PdPtSi [C2/m], (001) surface by PET-MAD -> transition-state energy for splitting CO2 by a learned potential, which relaxed the structures 0.73 eV, adsorption energy of whole CO2 by a learned potential, which relaxed the structures -0.28 eV, energy of CO2's fragments side by side by a learned potential, which relaxed the structures 0.07 eV